Computed values

Sr3CaCu2 in P4/mmm was studied in DFT-LDA, where its N(E) within ~0.2 eV of E$_{F}$ equals 0.905 states/eV per atom.
Within B3PW91, In$_{3}$Al$_{2}$As$_{5}$ in #119 (at the lattice parameters of In$_{3}$Al$_{2}$P$_{5}$) is found to have a calculated band gap of 2.02 eV.
YCuMnGe$_{2}$ in #119 (+0.75% strain applied along the [110] axis) was studied in HISS, where its calculated band gap equals 0.00 eV.
Within PET-OMAD-S+D3(BJ) (machine-learned potential), K$_{4}$ZnSb$_{2}$ in #166 (+2% biaxial strain parallel to (10$\bar{1}$0)) (remark: without LO-TO splitting) is found to have a highest-frequency Γ mode without LO–TO splitting of 287 cm⁻¹.
Within GW (G₀W₀@PBEsol), iron disilicide in #225 (+1.2% biaxial strain parallel to (001)) is found to have a N(E) within ~0.2 eV of E$_{F}$ of 0.909 states/eV per atom and a mean Fermi velocity ⟨v$_{F}$⟩ of 3.992 10⁵ m/s.
Within r2SCAN+D3(BJ), BePbGe$_{2}$P$_{4}$ in #82 (at the lattice parameters of BeCdGe$_{2}$P$_{4}$) is found to have a calculated band gap of 0.00 eV.
MoRh in P-6m2 (on the lattice of RuRh) was studied in DFT-LDA, where its N(E) within ~0.2 eV of E$_{F}$ equals 0.824 states/eV per atom and its mean Fermi velocity ⟨v$_{F}$⟩ equals 5.417 10⁵ m/s.
Na$_{2}$GeN$_{2}$ in #139 (+0.75% biaxial strain parallel to (100)) was studied in HSE06 hybrid DFT, where its calculated band gap equals 1.43 eV.